When the YZr2N (0 2 1) surface (space group #65) is calculated with r2SCAN meta-GGA, the surface energy is 1.60 J/m2.